{"compound": "Ba2Sr2Ti3GeO12", "space_group": "R-3m", "method": "a fit to the RPA's screening (on r2SCAN's bands)", "inverse screening length [Å⁻¹]": 1.44}
{"compound": "SnBaTe2", "space_group": "R-3m, rhombohedral", "method": "a fit to the RPA's screening (on r2SCAN's bands)", "inverse screening length [Å⁻¹]": 1.13}
{"compound": "TlSiH2Cl", "space_group": "P21/m, monoclinic", "method": "a fit to the RPA's screening (on r2SCAN's bands)", "inverse screening length [Å⁻¹]": 1.14}
{"compound": "BiBa4AsO", "space_group": "I4mm, tetragonal", "method": "a fit to the RPA's screening (on r2SCAN's bands)", "inverse screening length [Å⁻¹]": 1.14}
{"compound": "ZnBe(SeCN)4", "space_group": "I-4", "method": "a fit to the RPA's screening (on r2SCAN's bands)", "inverse screening length [Å⁻¹]": 1.20}
{"compound": "β-NaFeO2-type GaLiSe2", "method": "a fit to the RPA's screening (on r2SCAN's bands)", "inverse screening length [Å⁻¹]": 1.16}
{"compound": "AuCsF3", "space_group": "I4/mmm, tetragonal", "method": "a fit to the RPA's screening (on r2SCAN's bands)", "inverse screening length [Å⁻¹]": 1.15}
{"compound": "BeCsI3", "space_group": "R3m, rhombohedral", "method": "a fit to the RPA's screening (on r2SCAN's bands)", "inverse screening length [Å⁻¹]": 1.13}
{"compound": "ZnBr3Cl", "space_group": "Pmma, orthorhombic", "method": "a fit to the RPA's screening (on r2SCAN's bands)", "inverse screening length [Å⁻¹]": 1.19}
{"compound": "GaSb", "method": "a fit to the RPA's screening (on r2SCAN's bands)", "inverse screening length [Å⁻¹]": 1.15}
{"compound": "CsH", "space_group": "P63/mmc", "method": "a fit to the RPA's screening (on r2SCAN's bands)", "inverse screening length [Å⁻¹]": 1.14}
{"compound": "YCsTe2", "space_group": "R-3m, rhombohedral", "method": "a fit to the RPA's screening (on r2SCAN's bands)", "inverse screening length [Å⁻¹]": 1.15}
{"compound": "NbCs2SbO6", "space_group": "P21/m, monoclinic", "method": "a fit to the RPA's screening (on r2SCAN's bands)", "inverse screening length [Å⁻¹]": 1.30}
{"compound": "PdK2Te2", "space_group": "Immm, orthorhombic", "method": "a fit to the RPA's screening (on r2SCAN's bands)", "inverse screening length [Å⁻¹]": 1.10}
{"compound": "Na5SbS4I2", "space_group": "Amm2, orthorhombic", "method": "a fit to the RPA's screening (on r2SCAN's bands)", "inverse screening length [Å⁻¹]": 1.13}
{"compound": "CsLiCl2", "space_group": "P4/nmm", "method": "a fit to the RPA's screening (on r2SCAN's bands)", "inverse screening length [Å⁻¹]": 1.26}